First-principles data

reaction 1/2 Ni(s) + HI(g) → 1/2 NiI2(s) + 1/2 H2(g); RPBE//rev-vdW-DF2 (remark: not checked against measurements); reaction energy (electronic): -0.14 eV; thermodynamic driving force as ΔG of reaction at 200 °C, each gas at 1 bar: 0.31 eV; thermodynamic driving force as ΔG of reaction at 300 °C, each gas at 1 bar: 0.40 eV; thermodynamic driving force as ΔG of reaction at 400 °C, each gas at 1 bar: 0.48 eV
wurtzite GaN alloyed with Ca and Sn at 4.17% and 4.17% of the cation sites, respectively, cell and ions relaxed to zero stress, single Ga44Ca2Sn2N48 SQS cell; PBEsol (remark: the same calculation in r2SCAN+rVV10 missed its lab check); high-frequency relative permittivity ε∞ perpendicular to c: 6.04; ε∞,∥: 6.22
ordered Hf0.5Zr0.5O2 (P-1), interstitial K atom, chemically ordered alloy; r²SCAN; distance between K and its nearest neighbor O in the 0 charge state: 2.26 Å
hexagonal GeO2, pair made of a F atom occupying an O lattice site and a F atom occupying an O lattice site, charge -1, spin 1/2, about C1 symmetry, nucleus: F with 1 Ge at 1.83 Å, part of the defect, 1.83 Å from the atom with the most spin; HSE06 (remark: this charge is never the stable one; in a test radical the isotropic part was over 25% off the all-electron value); a_iso(¹⁹F): -47.7 MHz; anisotropic ¹⁹F hyperfine constant b (A∥ = a + 2b): 24.1 MHz
TiN(100) (clean surface), surface Ti atom (bonded to 5 N, and to F of the adsorbate; 0.1 Å above the adsorbate-free surface's top heavy atom) beside reacted CF (split into C (on N and Ti) and F (on Ti)), adsorption density 0.86 nm⁻²; PBEsol ΔSCF on r2SCAN+rVV10 geometries (remark: its lab check passed, but had no case like this; its calibration, in a metal, may not carry over; other products may be lower); binding energy of the Ti 2p3/2 photoemission line (zero at the Fermi level, calibrated using one measured line): 455.52 eV
Mn substituting for Cu at the Σ5 (310)[001] symmetric tilt grain boundary in θ-CuAl2, segregant areal density 2.2 nm^-2; r2SCAN + Landauer transport (remark: this method missed its lab check on pure metals' clean boundaries; may include another fault beside the boundary; the solute hardly binds there; the solute's site lies off the boundary plane; the functionals differ widely on the added resistance; what a magnetic solute adds depends strongly on the functional; the functionals differ on the solute's moment; may not be converged); spin-up areal resistance: 1.15 fΩ m²; RA_↓: 1.68 fΩ m²
transfer of one iodine atom from AlI3* to the surface, leaving AlI2*, on F-modified RhAl(110) (Al/Rh-terminated, 11.9 preadsorbed F/nm²), A = 1.01 nm²; RPBE//rev-vdW-DF2 (remark: the layer has a lower arrangement that the search missed; the saddle has no imaginary mode on a rigid slab; the surface itself rearranges; counts from the reactant's rearranged layer; may include a further rebuilding of the surface; any barrier to entering the layer is left out); apparent activation energy relative to the gas-phase reactant: -0.69 eV
reaction Si2H6* → 2 SiH3* on Ni/Si-terminated NiSi(010) (axes b < a < c); rev-vdW-DF2; d(Si–Si) at the saddle point for the bond being cleaved: 3.28 Å; modulus of the imaginary harmonic frequency of the transition structure on a rigid slab: 122 1/cm; net Bader charge of the adsorbate at the transition state: 0.11 e; zero-point energy correction to the forward activation energy: -0.02 eV
HCl attack on an In(OH)2(H2O)-NHIn(OH)2(H2O) cluster representing InN with In–N bond rupture in aqueous medium, via initial addition of the incoming ligand to the metal, 1 M etchant as a preformed complex, 3 added explicit waters; PBE0-D3(BJ)/SMD//B3LYP-D4 (remark: this method missed its lab check; the change with temperature is unreliable; the metal has fewer neighbors than in many solids, so may react far more easily than its film; the metal may hold too few waters; ωB97M-V's barriers on metals are below measured ones; forms with a further bridge, which can be much lower, were left out); decadic logarithm of the Eyring–Polanyi rate per bond in s⁻¹ at 80 °C with the pre-formed etchant complex at 1 mol dm⁻³: 4.5
ferroelectric orthorhombic HfO2, C atom occupying an O lattice site, O site, CN = 4 (Hf), d_avg = 2.18 Å, M = 0 μB (q = +6), 1 μB (q = +5), metastable at q = +6; DD-r2SCAN (remark: it has rearranged away from the named sites; one charge is never the lowest (negative U); an unsure charge correction; a lower structure may be missing; such values missed their lab check); lattice relaxation energy in charge state +6, starting from the relaxed structure of charge state +5: 2.26 eV; Huang–Rhys factor in charge state +6, starting from the geometry of charge state +5: 53; effective phonon frequency ħΩ for charge state +6 in the +6/+5 configuration coordinate diagram: 40 meV; lattice relaxation energy in charge state +5, starting from the relaxed structure of charge state +6: 2.12 eV; Huang–Rhys factor in charge state +5, starting from the geometry of charge state +6: 42; effective phonon frequency ħΩ for charge state +5 in the +6/+5 configuration coordinate diagram: 48 meV
NbN (P-6m2), Re solute, rich limits from the elemental reference phases or the onset of spontaneous vacancy formation, neglecting secondary compound phases; RPBE on r2SCAN geometries (remark: not checked against measurements); equilibrium interstitial diffusion activation energy Q in the Nb-rich limit, measured from its lowest-energy site: 10.43 eV; equilibrium interstitial diffusion activation energy Q in the N-rich limit, measured from its lowest-energy site: 12.34 eV
single H atom on the Rh(111) surface bearing 2.5 CH3C5H4 per nm², A = 1.57 nm²; optB88-vdW//rev-vdW-DF2 (remark: the same calculation in rev-vdW-DF2 missed its lab check on clean surfaces); formation energy with H2(g) as the reference state: -0.35 eV
water attack on cluster-modeled WO3 (WO2(OH)-OWO2OH) with W-O bond rupture in aqueous solution, +2 explicit H2O, pure H2O, hydrolysis; ωB97M-V/SMD//B3LYP-D4 (remark: this method missed its lab check; includes the metal's uptake of water; the metal may hold too few waters; forms with a further bridge, which can be much lower, were left out); ΔEel(separated reactants → reactant complex): -96.7 kJ/mol; electronic energy of the W–O bond-breaking TS with respect to the isolated reactants: -74.0 kJ/mol; electronic energy of the product complex relative to the isolated reactants: -70.5 kJ/mol
O vacancy adjacent to 2 Y atoms substituted for 2 Hf atoms near the monoclinic HfO2(001)–amorphous SiO2 interface, 0.2 Å from interface 1, on the monoclinic HfO2 side; TASK (remark: one site in one model; shallow levels aren't counted; the defect moves or rebonds away from this site); stable charge state with the Fermi level at the VBM of monoclinic HfO2: 0.00 e; equilibrium charge state q for EF at the monoclinic HfO2 CBM: -2 e
gaseous SeH(tBu), name: (tert-butyl)hydridoselenium; G0W0@ωB97X-D3(BJ)//ωB97X-D3(BJ); binding energy of occupied level 1, counted from the highest, with levels of like energy grouped: 8.6 eV; binding energy of occupied level 2, counted from the highest, with levels of like energy grouped: 10.7 eV; binding energy of occupied level 3, counted from the highest, with levels of like energy grouped: 12.2 eV; binding energy of occupied level 4, counted from the highest, with levels of like energy grouped: 12.7 eV; binding energy of occupied level 5, counted from the highest, with levels of like energy grouped: 13.4 eV; binding energy of occupied level 6, counted from the highest, with levels of like energy grouped: 14.1 eV
antimonselite (Sb2Se3), Cl atom occupying a Se lattice site, 4c site, 3 antimony neighbours, average distance 2.76 Å, chemical potentials fixed at the pure-element values; HSE06 (remark: a lower state may be missing; not checked against measurements); formation energy for EF in the middle of the band gap: -0.66 eV; favored charge state for the Fermi level at the gap center: 1 e; E_f(q = +1, EF = E_VBM): -1.39 eV; E_f(q = -1, EF = E_VBM): 1.13 eV
bare rutile SnO2(110), ordered monolayer of the thiol C6HF5S (R-SH → RS* + H*, R = pentafluorophenyl, H* on a surface anion), 3.11 molecules per nm², 2 per cell; BEEF-vdW on rev-vdW-DF2 geometries (remark: this kind of calculation missed its lab check; sensitive to the slab's thickness; such changes were mostly too negative); coating-induced work function change Δφ from the vacuum level shift under flat-band conditions: -0.11 eV
the reaction Co(acac)3* → Co(CH3C(O)CHC(CH2)O)(acac)2* + H* on Co(0001), acac: acetylacetonate; r2SCAN+rVV10//rev-vdW-DF2 (remark: the same calculation in rev-vdW-DF2 missed its lab check; its magnetic state may differ from rev-vdW-DF2's; close to its periodic image, so may depend on the cell's size; the barrier may be far too high, as the path may not begin at the reactant's lowest pose; it probably has a faster way to split); activation barrier relative to the adsorbed reactant: 0.97 eV; apparent activation energy relative to the gas-phase reactant: -2.44 eV
the aqueous equilibrium [Ag(C3H4N2)(OH)] + C3H3N2⁻ ⇌ [Ag(C3H3N2)2]⁻ + H2O, ligand, in any protonation state: imidazole; LC-ωPBE-D3(BJ)/SMD//B3LYP-D4 with no outer waters (remark: the same calculation in ωB97M-V/SMD missed its lab check; the method's mean absolute error on like measurements is 10.4 log units); log₁₀ K_bind (25 °C): 8.6
supported Nb_6 cluster on NH2- and NH-covered β-Si3N4(10-10) (4.5 and 4.5 per nm², respectively), putative global minimum, unreacted with the surface; rev-vdW-DF2 (remark: the same calculation in r2SCAN+rVV10 missed its lab check; rests on an intact structure that is metastable against reacting with the surface; the program warned about an electronic state); mean adsorption energy per atom relative to free atoms (positive = exothermic): 5.04 eV
hydroxylated hexagonal La2O3(0001) (10.0 OH/nm²), C atom (in C4H13N2OTi; bonded to 3 H and N; one of 4 alike) of the adsorbed product of the step O-Ti(NMe2)3* + H2O → O-Ti(NMe2)2(OH)* + HNMe2 (earlier: Ti(NMe2)4 binds at O-H and loses NMe2 as HNMe2), adsorption density 0.83 nm⁻²; r2SCAN ΔSCF on r2SCAN+rVV10 geometries (remark: its lab check passed, but had no case like this; one of several forms of this termination; the surface is metastable, as it has a lower form; the product may have lower forms; a little less sure, as it converged slowly); C 1s binding energy (referenced to the vacuum level of the adsorbate-free surface, calibrated to one measured line): 289.44 eV
a-InGaZnO (In:Ga:Zn = 3:2:1), O atom (bonded to 1 In, 1 Ga and 1 Zn; to 2 Ga and 1 Zn without the defect; 2.89 Å from the defect) at an O vacancy with one H 2.3 Å away (charge -1; as H on metal; the missing O was bonded to 2 In and 2 Ga; the metals nearest to the vacant site are In at 1.8 Å, Ga at 2.2 Å, In at 2.4 Å, Ga at 2.4 Å and In at 2.8 Å); r²SCAN (remark: such values missed their lab check; a learned potential made the glass; metals trap two of the electrons, and in HSE06 such forms are almost never as stable as charge +1); ¹⁷O quadrupolar coupling constant C_Q: 4.42 MHz; asymmetry parameter of the nuclear quadrupole interaction: 0.23
c-BN, pair made of a C atom occupying a N lattice site and an interstitial H atom, charge 0, Cs symmetry, local vibrational mode: the highest of 2, mainly a stretch of C-H; r²SCAN; mode kinetic energy fraction on the defect H: 0.93; mode kinetic energy fraction on the defect C: 0.07; angular deviation from ⟨100⟩ of the motion of the hydrogen atom in the defect: 7 deg
zircon-type ZrSiO4, pair made of a F atom occupying an O lattice site and a vacant Zr site, charge 0, spin 1/2, about C1 symmetry, nucleus: Zr with 8 O at 1.98 to 2.41 Å, 2.41 Å from the atom with the most spin; HSE06 (remark: this charge is never the stable one; the isotropic part is numerically unsure by about 3 MHz; the isotropic part lacks core polarization); zirconium-91 principal hyperfine coupling (smallest in magnitude): 6.45 MHz; ⁹¹Zr principal hyperfine coupling constant of intermediate magnitude: 6.86 MHz; ⁹¹Zr principal hyperfine coupling constant of largest magnitude: 7.47 MHz
glassy GeS2, reaction S-S + HCl → S-Cl + H-S of one molecule with one S-S bond, representative site, S–S bond 2.06 Å, attacked S bound to 1 S and 1 Ge, leaving S bound to 1 S and 1 Ge at 95° to the bond; rev-vdW-DF2 on r2SCAN+rVV10 geometries (remark: barely checked against measurements; a learned potential made the glass; other bonds change too; probably about 0.2 eV too low, to judge by coupled cluster on molecules; the highest of 2 saddles); transition state energy ETS (referenced to the free gas and pristine glass): 1.25 eV; activation energy relative to the molecule's lowest-energy state next to the bond: 1.38 eV
TiAl3 (I4/mmm), P bound to the Ti vacancy, 3 Ti and 9 Al neighbouring P, after migration of one Al from its own sublattice to that of Ti, energy to create the vacancy included, P supplied by PH3 liberating H2, Ti removed to a pure Ti reservoir; r2SCAN+rVV10 on rescaled r2SCAN geometries (remark: not checked against measurements); solution energy without ZPE correction: 1.76 eV; zero-point-corrected dissolution energy (zero-point term from r²SCAN): 1.56 eV
α-cristobalite SiO2(101) with 4.9 single Si-OH groups per nm², reaction O-SbCl2* + Se(SiMe3)2 → O-SbCl(Se(SiMe3))* + SiMe3Cl (ligand swap with a co-reactant; following O-H* + SbCl3 → O-SbCl2* + HCl; the grafted Sb is bonded to one O of the surface), surface supercell of 1.63 nm²; r2SCAN+rVV10; ΔE_ZPE of the intrinsic activation barrier (adsorbed state → TS): 0.01 eV; zero-point vibrational energy (ZPVE) correction to the TS energy, relative to the separated reactants: 0.01 eV; ΔE_ZPE of adsorption, prior to reaction: 0.01 eV; zero-point correction to ΔE_rxn, from the separated reactants to the separated products: -0.02 eV
the gas-phase ligand exchange TaHI4 + SiH4 → TaH2I3 + SiH3I; r2SCAN-D4//ωB97X-D3(BJ) (remark: not checked against measurements); H(TS) − H(separated reactants) at 298 K on the singlet (S = 0) surface: 83.1 kJ/mol
SiH3Cl adsorbed on Si-terminated tetragonal MoSi2(112) precovered with 2.4 (CH3)3CN per nm², A = 1.65 nm²; RPBE//rev-vdW-DF2 (remark: the same calculation in rev-vdW-DF2 missed its lab check on clean surfaces); Ead (negative = bound): 0.19 eV
the transition state of the gas-phase ligand exchange SiH(N(CH3)2)3 + SiH2Cl2 → SiHCl(N(CH3)2)2 + SiH2ClN(CH3)2, singlet path; ωB97X-D3(BJ); r(Si–N) for the bond being formed: 1.80 Å; BO_Mayer(Si–N) of the forming bond: 0.86
CaF2 (Fm-3m), S migration by the interstitial mechanism, path: the lowest for long-range travel, charge +2; r²SCAN (remark: a rival form or path lies close; not checked against measurements); migration barrier at a hydrostatic volumetric strain of -1.5%: 1.244 eV; migration barrier at a hydrostatic volumetric strain of +1.5%: 1.171 eV; lowest migration barrier over all orientations under -2% biaxial strain in the (001) plane: 1.223 eV; lowest migration barrier over all orientations under +2% biaxial strain in the (001) plane: 1.089 eV; migration energy at -1% strain under uniaxial stress along [110], most favorable orientation: 1.145 eV; migration energy at +1% strain under uniaxial stress along [110], most favorable orientation: 1.118 eV
acetylacetone (enol) adsorbed on GaAs(100)-(2×2), ending in As-S pairs, molecular adsorption, coverage 0.78 nm⁻²; r2SCAN+rVV10; closest nonbonded contact between adsorbate O and surface As: 2.93 Å